lanthanum rhodium cobalt boride La₂Rh₃Co₂B₄ (Fmmm), neutral boron-on-cobalt antisite, pure-element reservoirs, 33-atom supercell by HSE06 (remark: doubtful: it includes the strain energy of another functional's geometry) => formation enthalpy 1.65 eV
Mo₄Cr intermetallic (I4/m), neutral molybdenum-site vacancy, 25-atom supercell, Mo-rich conditions by TM (remark: doubtful: it includes the strain energy of another functional's geometry) => formation enthalpy 3.32 eV
K2Pd3Se4 (Fddd), neutral Pd-on-Se antisite, 36-atom cell, from the pure elements by PBEsol => formation enthalpy 2.16 eV
CsK2ScP2O8 (P-3m1), neutral Cs-on-K antisite, 28-atom cell, from the pure elements by PBEsol => formation enthalpy 0.51 eV
lead cadmium tin telluride PbCdSn₂Te₄ (P2/m), neutral tellurium-site vacancy (next to 1 Cd, 2 Pb and 3 Sn), pure-element reservoirs, 32-atom supercell by PBEsol => formation enthalpy 1.86 eV
ZrHf₃S₆Se₂ (Pm), neutral hafnium-site vacancy (site 3 of 3), pure-element reservoirs, 24-atom supercell by HSE06+D3(BJ) (remark: doubtful: it includes the strain energy of another functional's geometry) => formation enthalpy 7.49 eV
Si₂CGe (Cm), neutral silicon-site vacancy (site 3 of 8), pure-element reservoirs, 48-atom supercell by r2SCAN+D3(BJ)+SOC (remark: doubtful: it includes the strain energy of another functional's geometry) => formation enthalpy -1.17 eV
AsP₃ (R3), neutral native arsenic interstitial, 36-atom supercell, P-rich conditions by SevenNet-l3i5 (machine-learned potential) => formation enthalpy 1.15 eV
La₄Pt₃Au intermetallic (Pm-3m), neutral gold-on-lanthanum antisite (next to 2 Au and 4 Pt), pure-element reservoirs, 32-atom supercell by r²SCAN (remark: doubtful) => formation enthalpy 2.37 eV
Ca₅Bi₃ intermetallic (P6₃/mcm), neutral calcium-on-bismuth antisite, 32-atom supercell, Ca-rich conditions by r²SCAN => formation enthalpy 1.39 eV
BiP (bismuth phosphide) (P2/m), neutral phosphorus-site vacancy, 32-atom supercell, Bi-rich conditions by WC (remark: doubtful: it includes the strain energy of another functional's geometry) => formation enthalpy 1.44 eV
hafnium zirconium nitride Hf₄Zr₃N₇ (C2/m), neutral zirconium-site vacancy (site 1 of 2), pure-element reservoirs, 42-atom supercell by r²SCAN => formation enthalpy 2.18 eV
Zn₃Mg₂S₄Se (Cm), neutral zinc-site vacancy (next to 3 S and 1 Se), pure-element reservoirs, 30-atom supercell by SOGGA11 (remark: doubtful: it includes the strain energy of another functional's geometry) => formation enthalpy 3.97 eV
NiSO₄ (nickel sulfate) (Cmcm), neutral native oxygen interstitial, pure-element reservoirs, 48-atom supercell by HSE06 (remark: not the ground state) => formation enthalpy 2.56 eV
cadmium aluminum tin oxide CdAl₂SnO₆ (R3), neutral aluminum-site vacancy (site 1 of 2), pure-element reservoirs, 40-atom supercell by TPSS (remark: doubtful: it includes the strain energy of another functional's geometry) => formation enthalpy 11.88 eV
titanium arsenide Ti₄As₃ (I-43d), neutral native titanium interstitial, 28-atom supercell, As-rich conditions by r²SCAN => formation enthalpy 4.93 eV
CsScS2 (R3m), neutral S vacancy (site 1 of 2), 28-atom cell, from the pure elements by HSE06 (remark: doubtful: it includes the strain energy of another functional's geometry) => formation enthalpy 4.81 eV
strontium magnesium yttrium sulfide Sr₃MgY₃S₈ (R-3m), neutral carbon at an interstitial site, pure-element reservoirs, 30-atom supercell by HSE06 (remark: doubtful: it includes the strain energy of another functional's geometry) => formation enthalpy 3.44 eV
Sr2Zn3SnGe4 (P-4m2), neutral Zn-on-Ge antisite (site 1 of 3), 30-atom cell, from the pure elements by MACE-MPA-0 (machine-learned potential) => formation enthalpy 0.13 eV
Ga₃P₂As (Pmn2₁), neutral gallium-site vacancy (next to 3 As and 1 P), pure-element reservoirs, 24-atom supercell by PBEsol => formation enthalpy 3.41 eV
Ba₃SiO (Imma), neutral silicon-site vacancy, pure-element reservoirs, 30-atom supercell by r²SCAN => formation enthalpy 2.35 eV
AgCsBr₂Cl (I4/mmm), neutral silver-site vacancy (next to 4 Br and 2 Cl), pure-element reservoirs, 30-atom supercell by LDA (remark: doubtful) => formation enthalpy 1.34 eV
ZrTiTa2Si8 (Amm2), neutral Si-on-Ta antisite, 36-atom cell, from the pure elements by PET-OMat-S (machine-learned potential) => formation enthalpy 3.04 eV
Cd₂MgSeTe₂ (C2), neutral magnesium-site vacancy, pure-element reservoirs, 24-atom supercell by r²SCAN (remark: doubtful) => formation enthalpy 3.58 eV
barium gold germanide Ba₄Au₅Ge₃ (Cm), neutral gold-site vacancy (next to 3 Ge), pure-element reservoirs, 36-atom supercell by HSE06 (remark: doubtful: it includes the strain energy of another functional's geometry) => formation enthalpy 1.69 eV
Cd₅Se₃Te₂ (I-4m2), neutral cadmium-site vacancy (site 2 of 3), pure-element reservoirs, 30-atom supercell by HSE06 (remark: doubtful: it includes the strain energy of another functional's geometry) => formation enthalpy 4.15 eV
Sc10In3Te3 (P-62m), neutral Sc vacancy (next to 3 In, 10 Sc and 2 Te), 32-atom cell, from the pure elements by HSE06 (remark: doubtful: it includes the strain energy of another functional's geometry) => formation enthalpy 2.50 eV
Zr₂AuAg intermetallic (P4mm), neutral zirconium-on-silver antisite, pure-element reservoirs, 32-atom supercell by r²SCAN => formation enthalpy 1.21 eV
tantalum vanadium molybdenum carbide TaVMoC₂ (R3m), neutral molybdenum-site vacancy, pure-element reservoirs, 35-atom supercell by r2SCAN+SOC => formation enthalpy 2.91 eV
lanthanum iridium oxide La₆IrO₁₂ (R-3), neutral oxygen-site vacancy (next to 4 La), pure-element reservoirs, 38-atom supercell by r2SCAN+D3(BJ)-ATM => formation enthalpy 2.75 eV
Sc₃Pd₄Ag intermetallic (R-3m), neutral palladium-site vacancy (next to 3 Ag, 6 Pd and 5 Sc), pure-element reservoirs, 32-atom supercell by HSE06 (remark: doubtful: it includes the strain energy of another functional's geometry) => formation enthalpy 1.66 eV
RbBrCl₂ (P6₃/mmc), neutral krypton at an interstitial site, pure-element reservoirs, 32-atom supercell by r²SCAN => formation enthalpy 0.03 eV